With DFT-r2SCAN, we obtain for F replacing O next to P replacing Si in α-quartz silicon dioxide (in the q = 0 charge state) (remark: such values missed their lab check) an initial-state O 1s binding-energy shift from the perfect crystal (one atom 3.3 Å from the defect's centre) of 0.08 eV, an initial-state Si 2p binding-energy shift from the perfect crystal (one atom 3.3 Å from the defect's centre) of -0.03 eV, an initial-state O 1s binding-energy shift from the perfect crystal (one atom 3.5 Å from the defect's centre) of -0.11 eV, an initial-state O 1s binding-energy shift from the perfect crystal (one atom 3.6 Å from the defect's centre) of -0.14 eV, an initial-state O 1s binding-energy shift from the perfect crystal (one atom 3.8 Å from the defect's centre) of -0.01 eV and an initial-state O 1s binding-energy shift from the perfect crystal (one atom 3.9 Å from the defect's centre) of 0.03 eV.